Calculated properties

1. YSc<sub>2</sub>In<sub>3</sub>TeS<sub>5</sub> (Cm, no. 8): GGA-PBEsol (remark: doubtful: the cell and its end members may not have kept one structure) energy of mixing from YSc2In3Te6 and YSc2In3S6 in the C2/m structure 0.684 meV/atom